Computed values

## KNaAu2Te2 (P-3m1)
MACE-MPA-0 (machine-learned potential) results
enthalpy of formation: -0.63 eV per atom

## Al2CuNiPt2Ti2 (P-4m2)
HSEsol results
atomic volume: 13.8 Å³ per atom

## Hf3Ta2Zr (P4/mmm)
r2SCAN results
calculated bandgap: 0.00 eV

## WMoGe2Si2 (Cmmm)
LAK results
enthalpy of formation: -0.07 eV per atom

## Mg5BaP4 (P-3m1)
r2SCAN results
enthalpy of formation: -0.95 eV per atom

## NbTaSc2O8 (P2)
r2SCAN results
lowest optical-branch frequency at the BZ center (negative for an imaginary mode): 128.2 cm⁻¹
mean high-frequency relative permittivity: 4.822
zero-frequency electronic refractive index (directional average): 2.196

## AuPd3Pt8 (C2/m)
MACE-MPA-0 (machine-learned potential) results
atomic volume: 15.8 Å³ per atom

## Zn5Se4Te (R3m)
r2SCAN-L results
atomic volume: 24.0 Å³ per atom

## MnCo (Pmma)
PBEsol+DMFT results
largest paramagnetic-state d-shell local moment at long times: 0.433 μ_B
largest instantaneous d-shell moment m_inst: 2.107 μ_B
QP mass enhancement: 1.561

## Al2TeSe4 (I4/m)
r2SCAN results
conduction-band effective mass: 0.72 m_e

## Ir2Si (P-62m)
SG4 results
lowest optical-branch frequency at the BZ center (negative for an imaginary mode): -56.57 cm⁻¹

## ZnMg3O4 (P-6m2), under 6 GPa pressure
r2SCAN results
atomic volume: 10.6 Å³ per atom